| compound | case | method | remark | result |
|---|---|---|---|---|
| amorphous SiO2 with 4.1 OH per nm² | reaction O-H* + Mo(NtBu)2(NMe2)2 → O-Mo(NtBu)2(NMe2)* + HNMe2 (Mo(NtBu)2(NMe2)2 = bis(tert-butylimido)bis(dimethylamido)molybdenum) at a full inhibitor layer of acetic acid (bound by AcOH + OH* → C2H3O2* + H2O; 3.4 per nm²), 1.45 nm² cell | optB88-vdW//r2SCAN+rVV10 | not checked against measurements; one patch of a glass that a learned potential made; the separated products may be too high; the slab has a lower form | reaction energy from the separated reactants to the separated products -0.43 eV |
| amorphous Si₃N₄, surface groups: 4.3 NH₂/nm² + 4.3 NH/nm² | reaction N-H* + MoCl5 → N-MoCl4* + HCl at a full inhibitor layer of 2,2,6,6-tetramethyl-3,5-heptanedione (enol) (bound by Hthd + NH2* → C11H19O2* + NH3; 1.7 per nm²), less one molecule per cell,, 1.16 nm² cell | optB88-vdW//r2SCAN+rVV10 | not checked against measurements; its edge-sharing tetrahedra may be unusually reactive; one patch of a glass that a learned potential made; the reference layer relaxed to a lower form; the slab has a lower form | reaction energy with the products still adsorbed, referenced to the separated reactants -1.38 eV; reaction energy from the separated reactants to the separated products -0.38 eV |
| MoO₂* dissociation to MoO* and O* on Mo/Si-terminated t-MoSi₂(110) | - | rev-vdW-DF2 | this method puts whole depositions too far uphill | energy of reaction with all species adsorbed separately 0.91 eV |
| clean C54-TiSi₂(001) surface | reaction [C2H3O2]* + Hf(NMe2)4 → NMe2* + [C2H3O2]Hf(NMe2)3* (Hf(NMe2)4 = tetrakis(dimethylamido)hafnium) at a full inhibitor layer of acetic acid (bound by AcOH → C2H3O2* + H*; 3.2 per nm²), 1.57 nm² cell | optB88-vdW//r2SCAN+rVV10 | not checked against measurements; the slab has a lower form | reaction energy with the products still adsorbed, referenced to the separated reactants -0.52 eV |
| step c-[C(CH₂)CCHCHCH](ad) → c-[C(CH)CCHCHCH](ad) + H(ad) on the Si-terminated (011) facet of PtSi (b < a < c) | - | RPBE//rev-vdW-DF2 | not checked against measurements | energy of reaction with all species adsorbed separately -0.44 eV |
| the reaction SiI2CH3* → CH3* + SiI2* on Si-terminated tetragonal WSi2(112) | - | r2SCAN+rVV10//rev-vdW-DF2 | not checked against measurements; a pose with a barely broken bond is lower | energy of reaction with all species adsorbed separately -0.39 eV |
| reaction CoO(Cp)* → CoO* + (Cp)* on Co(0001) | - | optB88-vdW//rev-vdW-DF2 | this method puts whole depositions too far uphill | energy of reaction with all species adsorbed separately 0.52 eV |
| CHCCH* → CHCC* + H* on the N-terminated ε-TaN(101̄1) surface | - | r2SCAN+rVV10//rev-vdW-DF2 | not checked against measurements | energy of reaction with all species adsorbed separately -0.25 eV |
| elementary step MoO(C₆H₆)* + * → MoO* + C₆H₆* on Mo(111) | - | rev-vdW-DF2 | this method puts whole depositions too far uphill | energy of reaction with all species adsorbed separately 0.28 eV |
| the reaction Cu(Me-amd)* → Cu(CH3NC(CH3)NCH2)* + H* on Al-terminated θ-CuAl2(001) | Me-amd: N,N'-dimethylacetamidinate | r2SCAN+rVV10//rev-vdW-DF2 | this method puts whole depositions too far uphill | energy of reaction with all species adsorbed separately 0.27 eV |
| dissociation of adsorbed SiCl₂F into adsorbed SiClF and Cl on Ni/Si-terminated NiSi(010) (b < a < c setting) | - | optB88-vdW//rev-vdW-DF2 | not checked against measurements | energy of reaction with all species adsorbed separately -0.59 eV |
| amorphous Ta₂O₅ with 4.7 OH/nm² | reaction O-H* + Mo(NMe2)4 → O-Mo(NMe2)3* + HNMe2 (with further changes of bonds; Mo(NMe2)4 = tetrakis(dimethylamido)molybdenum), 1.27 nm² cell | optB88-vdW//r2SCAN+rVV10 | not checked against measurements; one patch of a glass that a learned potential made; other bonds change too; the path was followed in a higher electronic state; the slab has a lower form | reaction energy with the products still adsorbed, referenced to the separated reactants -3.35 eV; energy of desorption of the volatile product 0.97 eV |
| amorphous HfO2 with 6.7 OH per nm² | reaction [C4H9S]* + Hf(NMe2)4 → NMe2* + [C4H9S]Hf(NMe2)3 (Hf(NMe2)4 = tetrakis(dimethylamido)hafnium) at a full inhibitor layer of butanethiol (bound by BuSH + OH* → C4H9S* + H2O; 3.3 per nm²), less one molecule per cell,, 1.19 nm² cell | HSE06-D3(BJ)//r2SCAN+rVV10 | not checked against measurements; one patch of a glass that a learned potential made; other bonds change too | reaction energy from the separated reactants to the separated products 0.70 eV |
| Al(N(CH₃)₃)* → Al* + N(CH₃)₃* on the Ru(0001) surface | - | r2SCAN+rVV10//rev-vdW-DF2 | this method puts whole depositions too far uphill | energy of reaction with all species adsorbed separately 0.31 eV |
| Al(N(CH₃)₂)2F* → Al(N(CH₃)₂)F* + N(CH₃)₂* on the Al/Rh-terminated RhAl(110) surface | - | RPBE//rev-vdW-DF2 | this method puts whole depositions too far uphill | energy of reaction with all species adsorbed separately 0.24 eV |
| reaction iPr-amd* → CH3CH(CH2)NC(CH3)NCH(CH3)CH3* + H* on Al/Ni-terminated NiAl(110) | iPr-amd: N,N'-diisopropylacetamidinate | r2SCAN+rVV10//rev-vdW-DF2 | not checked against measurements | energy of reaction with all species adsorbed separately 0.22 eV |
| bare W(110) surface | reaction [C2H5O]* + Mo(PhEt)2 → [C2H5O]Mo(PhEt)* + PhEt (Mo(PhEt)2 = bis(ethylbenzene)molybdenum) at a full inhibitor layer of ethanol (bound by EtOH → C2H5O* + ½ H2; 6.7 per nm²), less one molecule per cell,, 1.48 nm² cell | rev-vdW-DF2//r2SCAN+rVV10 | not checked against measurements; the reference layer relaxed to a lower form | reaction energy from the separated reactants to the separated products 2.66 eV |
| CH₃CH₂OH(a) → CH₂CH₂OH(a) + H(a) on the Rh(111) facet | - | RPBE//rev-vdW-DF2 | not checked against measurements | energy of reaction with all species adsorbed separately 0.28 eV |
| Si(100)-(2×1), with one H on each dimer atom | reaction HfCp(OMe)3 → Hf(C5H5)(OMe)2* + OMe* (opening one of the surface's Si-Si bonds; HfCp(OMe)3 = (cyclopentadienyl)trimethoxohafnium), 1.18 nm² cell | HSE06-D3(BJ)//r2SCAN+rVV10 | not checked against measurements | reaction energy with the products still adsorbed, referenced to the separated reactants 0.92 eV |
| CH₃CH(a) → CH₃C(a) + H(a) on the Ni(111) facet | - | r2SCAN+rVV10//rev-vdW-DF2 | not checked against measurements | energy of reaction with all species adsorbed separately -0.53 eV |
| the reaction AlH3(N(CH3)3)* → AlH2(N(CH3)3)* + H* on Al-terminated Al3Ta(110) | - | RPBE//rev-vdW-DF2 | this method puts whole depositions too far uphill | energy of reaction with all species adsorbed separately 0.30 eV |
| reaction Co(CH3CH(CH3)NC(CH2)NCH(CH3)CH3)(iPr-amd)* → Co(iPr-amd)* + CH3CH(CH3)NC(CH2)NCH(CH3)CH3* on Si-terminated CoSi2(111) | iPr-amd: N,N'-diisopropylacetamidinate | r2SCAN+rVV10//rev-vdW-DF2 | this method puts whole depositions too far uphill | energy of reaction with all species adsorbed separately -1.21 eV |
| reaction IrF* → Ir* + F* on Ir(211) precovered with 7.3 CO per nm² | 1.09 nm² cell | RPBE//rev-vdW-DF2 | this method puts whole depositions too far uphill; the layer rearranges into a higher form than its reference, and a lower one may exist; the layer rearranges into a lower form than its reference; the layer has a lower arrangement that the search missed | energy of reaction with all species adsorbed separately 0.65 eV |
| the reaction Al(CH3)2Cl2* → Al(CH3)Cl2* + CH3* on Al/Sc-terminated Al3Sc(111) | - | r2SCAN+rVV10//rev-vdW-DF2 | this method puts whole depositions too far uphill | energy of reaction with all species adsorbed separately -0.37 eV |